Computed values

| Compound | Space group | Functional | Calculated smallest direct gap [eV] |
|---|---|---|---|
| PbZrO3 | R-3c | TM | 2.730 |